DFT results

1. Ga1 P1, copper replacing gallium (Cu<sub>Ga</sub>), charge 0, spin 1, about C3v symmetry, nucleus: P with 4 Ga at 2.36 to 2.37 Å, 5.98 Å from the atom with the most spin, mean of 3 alike: hybrid DFT (HSE06) (remark: sensitive to the k-mesh; the isotropic part lacks core polarization) principal ³¹P hyperfine value (smallest in size) 1.78 MHz, principal ³¹P hyperfine value (middle in size) 1.98 MHz, principal ³¹P hyperfine value (largest in size) 14.9 MHz